Calculated properties

- single Hf atom on pristine α-Al2O3(0001): r2SCAN+rVV10 (remark: this method missed its lab check on metal adatoms; the program warned about an electronic state; one such structure, met by chance) E_ads relative to the isolated atom, incorporated or surface-restructured configuration -4.947 eV
- single W adatom on the Cu_0.75Pt_0.25 top layer of Cu(100): r2SCAN+rVV10 (remark: this method missed its lab check on metal adatoms; a lower site may have been missed; functionals disagree on its spin; the added element's arrangement is assumed; one such structure, met by chance) E_ads relative to the isolated atom, incorporated or surface-restructured configuration -5.531 eV